{"formula": "[Co(HO2)(H2O)5]2+ = [Co(O2)(H2O)5]+ + H+ (aqueous)", "case": "ligand, in any protonation state: peroxide", "xc": "PBE0-D3(BJ)/SMD//B3LYP-D4 with 12 explicit outer waters", "remark": "the same calculation in ωB97M-V/SMD missed its lab check; the method's mean absolute error on like measurements is 2.2 log units; a ligand is largely a radical, so the oxidation state is only formal", "acid dissociation constant (pKa) at 25 °C": -1.6}
{"formula": "deprotonation of aqueous [Fe(H2O)6]³⁺ to give [Fe(OH)(H2O)5]²⁺ and H⁺", "xc": "ωB97M-V/C-PCM//B3LYP-D4 with no outer waters and a literature proton hydration energy", "remark": "the same calculation in ωB97M-V/SMD missed its lab check", "acid dissociation constant (pKa) at 25 °C": -16.2}
{"formula": "ionization equilibrium [TaF(OH)5]⁻ ⇌ H⁺ + [TaOF(OH)4]²⁻ in water", "xc": "ωB97M-V/SMD//B3LYP-D4 with no outer waters and a literature proton hydration energy", "remark": "this method missed its lab check; the method's mean absolute error on like measurements is 4.1 log units", "acid dissociation constant (pKa) at 25 °C": 11.3, "standard free energy of reaction (ΔG°_r, 25 °C) [kJ mol⁻¹]": 64.7}
{"formula": "aqueous equilibrium [BaF(H2O)7]⁺ + H2O ⇌ [BaF(OH)(H2O)7] + H⁺", "xc": "ωB97M-V/SMD//B3LYP-D4 with no outer waters and a literature proton hydration energy", "remark": "this method missed its lab check; the method's mean absolute error on like measurements is 4.1 log units", "acid dissociation constant (pKa) at 25 °C": 18.7, "standard free energy of reaction (ΔG°_r, 25 °C) [kJ mol⁻¹]": 107.0}
{"formula": "acid dissociation [Ge(OH)2(H2O)] ⇌ [Ge(OH)3]⁻ + H⁺ in water", "xc": "DLPNO-CCSD(T)/CBS//B3LYP-D4 plus ωB97M-V/SMD solvation with no outer waters and a literature proton hydration energy", "remark": "the same calculation in ωB97M-V/SMD missed its lab check; the method's mean absolute error on like measurements is 4.4 log units", "acid dissociation constant (pKa) at 25 °C": 7.8}
{"formula": "ionization equilibrium [WO2(C2O4)(OH)(H2O)]⁻ ⇌ H⁺ + [WO2(C2O4)(OH)2]²⁻ in water", "case": "ligand, in any protonation state: oxalate", "xc": "PBE0-D3(BJ)/SMD//B3LYP-D4 with no outer waters and a literature proton hydration energy", "remark": "the same calculation in ωB97M-V/SMD missed its lab check; the method's mean absolute error on like measurements is 4.1 log units", "acid dissociation constant (pKa) at 25 °C": 5.7}
{"formula": "reaction [Sb(C3H2O4)(OH)(H2O)] + H2O ⇌ [Sb(C3H2O4)(OH)2(H2O)]⁻ + H⁺ in aqueous solution", "case": "ligand, in any protonation state: malonate", "xc": "PBE0-D3(BJ)/SMD//B3LYP-D4 with no outer waters and a literature proton hydration energy", "remark": "the same calculation in ωB97M-V/SMD missed its lab check; the method's mean absolute error on like measurements is 4.1 log units", "acid dissociation constant (pKa) at 25 °C": 7.5}
{"formula": "the aqueous equilibrium [Co(C2H8N2)(H2O)4]²⁺ ⇌ [Co(C2H8N2)(OH)(H2O)2]⁺ + H2O + H⁺", "case": "ligand, in any protonation state: ethylenediamine", "xc": "ωB97M-V/C-PCM//B3LYP-D4 with no outer waters and a literature proton hydration energy", "remark": "the same calculation in ωB97M-V/SMD missed its lab check", "acid dissociation constant (pKa) at 25 °C": 9.6}